DFT results

At the hybrid DFT (HSE06) level, the Mg_{C}–O_{C} center in cubic diamond (C) (charge +1, spin 3/2, about Cs symmetry, nucleus: C with 3 C at 1.49 to 1.50 Å and 1 Mg at 2.35 Å, with the most spin) (remark: the ground state is unsure) shows a smallest-magnitude principal value of the ¹³C hyperfine tensor of 20.5 MHz, an intermediate-magnitude principal value of the ¹³C hyperfine tensor of 20.9 MHz, a ¹³C hyperfine tensor eigenvalue with the largest absolute value of 96.7 MHz and a core contribution to A_iso(¹³C) of -30.2 MHz.